Computed values

binary-encounter-Bethe (BEB) theory on G0W0 levels//ωB97X-D3(BJ) gives gaseous GaO(OH) (name: hydroxooxogallium) (remark: not checked against measurements) a total electron-impact ionization cross section at 12 eV of 0.267 Å², a total electron-impact ionization cross section at 15 eV of 0.995 Å², a total electron-impact ionization cross section at 20 eV of 2.32 Å², a total electron-impact ionization cross section at 30 eV of 4.19 Å², a total electron-impact ionization cross section at 50 eV of 6.07 Å² and a total electron-impact ionization cross section at 70 eV of 6.69 Å².

r2SCAN-D4//ωB97X-D3(BJ) gives the reactant complex of the gas-phase abstraction Rh(MeCp)(chd) + O → Rh(cyclo[CH2CHCHCHCHCH])(MeCp) + OH (triplet; chd: 1,3-cyclohexadiene) (remark: not checked against measurements) an enthalpy at 298 K relative to the separated reactants of -227.6 kJ/mol.

RPBE//r2SCAN+rVV10 gives the etch step (*O)3Si(OH) + HF(g) + HF(g) → (*O)2SiF(OH) + *OH + HF(g) (HF breaking the Si-O back bond, with a second HF as the proton's relay) on α-quartz SiO2(10-10) with 7.6 vicinal silanols per nm² (1.31 nm² cell) (remark: r2SCAN+rVV10 missed its lab check on barriers) an activation barrier (from the adsorbed state) of 2.42 eV, a transition-state energy (relative to the separated reactants) of 1.75 eV and a reverse barrier (from an intermediate) of 0.15 eV.

RPBE on r2SCAN geometries gives the recoil ejection of Mo from the surface of initially clean Mo(110) with 3.6 N atoms added per nm² (Mo given momentum along the outward surface normal, 10 Mo-Mo and 1 Mo-N bonds to the rest of the surface, Δz = 1.08 Å below the highest atom, 0.84 nm² cell, 0 K) (remark: the same calculation in r2SCAN missed its lab check on differences between elements' cohesive energies) a frozen-atom removal energy (to take neutral Mo far away with every atom frozen) of 8.31 eV.

r2SCAN meta-GGA predicts that the Ti-Mg pair (TiHf–MgHf) in monoclinic hafnium dioxide (μ_tot(q = 0) = 0 μB, μ_tot(q = -1) = 1 μB, q = -1 in a metastable atomic configuration) (remark: one charge is never the lowest (negative U); the carrier moves to other atoms on the way, and a lower barrier may exist; one vibration describes it poorly; from an extrapolated curve; such barriers missed their lab check, and real ones can be far lower) has a Marcus capture barrier (electron capture at charge 0) of 0.10 eV.

LAK on r2SCAN geometries predicts that an H on metal at an O vacancy holding one H (charge +1) in a-In–Ga–Zn–O with cation ratio In:Ga:Zn = 1:2:1 (remark: such values missed their lab check, which had only other elements; a learned potential made the glass; some sites include a lasting rearrangement of the glass) has a size of the quadrupole coupling C_Q of ²H (mean over 24 sites) of 0.071 MHz, a size of the quadrupole coupling C_Q of ²H (lowest of 24 sites) of 0.042 MHz, a size of the quadrupole coupling C_Q of ²H (highest of 24 sites) of 0.092 MHz, a scatter (1σ) of the size of the quadrupole coupling C_Q of ²H (over 24 sites) of 0.014 MHz, a size of the quadrupole coupling C_Q of ²H (mean over the 8 sites where it's bonded to 1 Ga) of 0.077 MHz and a size of the quadrupole coupling C_Q of ²H (mean over the 3 sites where it's bonded to 1 Ga and 1 Zn) of 0.077 MHz.

PBEsol on HSE06 geometries gives the Ti-Ga pair (TiMg–GaMg) in magnesia (MgO) (#225) (charge 0, spin 1/2, about C2v symmetry, nucleus: O with 5 Mg at 2.09 to 2.13 Å and 1 Ti at 2.34 Å, 2.34 Å from the atom with the most spin, mean of 2 alike) (remark: this charge is never the stable one) an isotropic ¹⁷O hyperfine coupling a of 0.80 MHz, an axial ¹⁷O hyperfine coupling b (A∥ = a + 2b) of -0.70 MHz, a quadrupole coupling eQVzz/h of ¹⁷O of -0.89 MHz and a net spin on the atom (in its Voronoi cell) of 0.006 electrons.

DFT (PBEsol) predicts that Co in place of Al at the Σ = 9 (221) symmetric tilt grain boundary (tilt axis [11̄0]) in CsCl-type RuAl (1 solute atom per 0.80 nm²) (remark: not checked against measurements; the fracture surfaces are metastable) has a Rice-Wang change in the work of separation per solute atom (negative if embrittling) (solute at its most stable site on either fracture surface) of 0.33 eV.

r2SCAN meta-GGA predicts that a Ga atom (bonded to 4 O; 3.34 Å from the defect) at an O vacancy with one H 2.6 Å away (charge -1; as H on metal; the missing O was bonded to 3 Ga; the metals nearest to the vacant site are Ga at 1.4 Å, Ga at 1.6 Å, Ga at 2.2 Å, Ga at 3.4 Å and Zn at 3.4 Å) in Ga-Zn-O in the amorphous phase (Ga:Zn at. ratio 2:1) (remark: not checked against measurements; a learned potential made the glass; metals trap two of the electrons; without the cell's charged background, about 0.2 eV higher per unit of positive charge; with the core hole its sign may differ) has an initial-state Ga 1s binding-energy shift (relative to its element's mean in the defect-free film) of 0.06 eV and an initial-state Ga 1s binding-energy shift (relative to the same atom without the defect) of -0.19 eV.

HSE06 ΔSCF on r2SCAN+rVV10 geometries predicts that a Ta atom (in Br5Ta; bonded to 5 Br, and to O of the surface) of reacted TaBr5 (turned into Br5HOTa (with OH from the slab, with no bond to the surface)) on hydroxylated α-Al₂O₃(0001) (15.3 bridging OH/nm²) (adsorbed at an areal density of 0.73/nm²) (remark: its lab check passed, but had no case like this; its calibration, in a metal, may not carry over; other products may be lower; less sure, as electrons probably drifted into a level that the hole pulls down; less sure for a transition metal in a compound) has a core-level Ta 4f7/2 binding energy (from the vacuum level of the adsorbate-free surface, calibrated to one measured line) of 30.67 eV.

PW6B95-D3(BJ)//ωB97X-D3(BJ) gives an intermediate in the gas-phase ligand-exchange reaction MoH(O)₂Cl + AlH₃ → MoH₂(O)₂ + AlH₂Cl (singlet, containing the reactant's Mo–Cl bond and the product's Mo–H bond but no other reacting bond) (remark: not checked against measurements) an enthalpy at 298 K relative to the separated reactants of -167.6 kJ/mol.

RPBE//rev-vdW-DF2 predicts that CH₃OH* → CH₂OH* + H* on acac-precovered Ru(0001) (2.5 acac/nm²) (1.59 nm² cell, acac: acetylacetonate) (remark: the barrier may be too high, as the path starts above the reactants' lowest state) has a reverse activation barrier from the separately adsorbed products of 0.78 eV and an energy of the transition state relative to the gas-phase reactant of 0.65 eV.

RPBE-D3//r2SCAN+rVV10 gives CF₂ over fluorinated c-In₂O₃(111) (bixbyite, 10.1 F per nm²) (adsorbed without dissociation, 0.56/nm²) (remark: not checked against measurements; electrons probably enter the slab's conduction band, so it's sensitive to the cell and method; a lower structure may have been missed; one of several forms of this termination) an adsorption energy (negative if bound) of -1.79 eV.

r2SCAN-D4//ωB97X-D3(BJ) predicts that the gas-phase dissociative ionization e⁻ + ZrCl3(hfac) → ZrCl2(hfac) + Cl⁺ + 2 e⁻ (hfac: hexafluoroacetylacetonato) (remark: not checked against measurements) has a thermochemical threshold energy at 0 K of 16.61 eV.

DFT (PBEsol) gives the band of the O-H stretch of weakly hydrogen-bonded OH bonded to Al (4 modes per cell) at the reacting site before the step O-H* + HfCl4 → O-HfCl3* + HCl on (101̄0) face of AlN whose topmost Al atoms each carry one OH and whose topmost N atoms each carry one H (A_cell = 0.9 nm²) (remark: not checked against measurements; rough, from few k-points) an infrared intensity (per cell, summed over both in-plane directions) of 690 km/mol.

TASK gives an interstitial C atom close to the interface between SiO₂ and 4H-SiC(11̄00) (1.0 Å past interface 1 into the amorphous SiO₂, for q = +2 bound to 1 C + 1 O, for q = -2 bound to 1 O) (remark: one site in one model; one charge is only metastable; includes a wider rearrangement of the stack; its rebonding leaves an atom further out short of a bond; the same calculation in HSE06 missed its lab check) a transition level above valence band of 4H-SiC (+2/+1) of -0.74 eV and a transition level above valence band of 4H-SiC (-1/-2) of 3.02 eV.

r2SCAN+rVV10 predicts that the reaction Si-O + HBr → Si-Br + H-O of one molecule with one Si-O bond in La₂Si₂O₇ (amorphous) (at one 1.61 Å bond chosen for a low-energy saddle point, where the Si under attack has 4 O neighbours and the leaving O has 1 Si and 2 La, its other bonds lying at 97° and 113° to this one) (remark: this method missed its lab check on reaction energies; a learned potential made the glass; other bonds change too; the search is unsure in glasses with a metal; the molecule splits at another bond first; the attacked bond doesn't fully break) has a reaction energy (from the free gas and the empty glass, negative if favourable) of 0.21 eV.

HSE06 ΔSCF predicts that a Ge atom (bonded to 2 Si at 2.36 to 2.37 Å and 2 Ge at 2.39 to 2.42 Å; 2.7 Å from the defect's centre; 7.8 Å into the Si0.5Ge0.5 from the interface) at interstitial H (charge -1; 7.9 Å into the Si0.5Ge0.5 from the interface) in a stack of SiO2 on Si0.5Ge0.5(001) strained to Si (remark: atoms' shifts narrowly missed their lab check; one small model of the interface; the alloy is an ordered stand-in) has a core-level Ge 2p binding-energy shift (relative to the mean line inside the Si0.5Ge0.5 without the defect) of -0.52 eV.

ωB97M-V//ωB97X-D3(BJ) gives the gas-phase protolysis of cyclopentadienylindium(I) with CH₃OH to In(CH₃O) + CpH a Eckart tunneling factor at the highest transition state (100 °C) of 1, a Eckart tunneling factor at the highest transition state (200 °C) of 1, a Eckart tunneling factor at the highest transition state (300 °C) of 1 and a Eckart tunneling factor at the highest transition state (400 °C) of 1.

r2SCAN+rVV10 predicts that interfacial Cl replacing Al in the CSL-matched interface of NiAl(110) with a two-layer graphene stack (one solute atom per 1.04 nm², matched at 9:20 surface cells, rotated by 30°, graphene strained by 0.8% and -1.2%) (remark: the same calculation in r2SCAN missed its lab check; an idealized interface, with no sites tried inside the graphene) has a Rice-Wang change in the work of separation per solute atom (negative if embrittling) (solute on the NiAl fracture surface) of -0.48 eV and a change in the work of separation per area (solute on the NiAl fracture surface) of -0.07 J/m².

r2SCAN+rVV10//rev-vdW-DF2 gives the reaction cyclo[CH2CH2CHCHCH2CHCHCH]* → cyclo[CH2CH2CHCHCHCHCHCH]* + H* on Al/Cu-terminated η2-CuAl(001) (axes b < c < a) (remark: the same calculation in rev-vdW-DF2 missed its lab check) an activation barrier from the adsorbed reactant of 0.84 eV.

r2SCAN+rVV10 predicts that a shorted capacitor of polar (Pca21) ZrO2 (111) between Ru(0001) electrodes (6 cation planes thick, hcp Ru strained to fit the film, abrupt single-domain model, polarization counted from cubic fluorite, with 1/2 O added and 1/2 H added for each outermost cation at its top interface, polarized away from the top interface) (remark: not checked against measurements) has an out-of-plane electric field in the film (negative if it opposes the polarization) of -0.5 MV/cm.

r2SCAN meta-GGA gives Be on Ga's site next to Zr on Ga's site in β-Ga2O3 (C2/m) (charge 0, on the Ga site with 4 O at 1.84 to 1.87 Å and the Ga site with 6 O at 1.94 to 2.08 Å, atom: Zr with 6 O at 1.97 to 2.30 Å, part of the defect) a Bader charge of Zr (ground state) of 2.65 e.

r2SCAN meta-GGA predicts that Mg on Ga's site next to a vacancy of N in wurtzite GaN (P63mc) (net spin 1 μB at charge +1 and 0 μB at charge 0) (remark: one charge is never the lowest (negative U); from an extrapolated curve; such barriers missed their lab check, and real ones can be far lower) has a Marcus capture barrier (electron capture at charge +1) of 0.55 eV and a Marcus capture barrier (hole capture at charge 0) of 0.09 eV.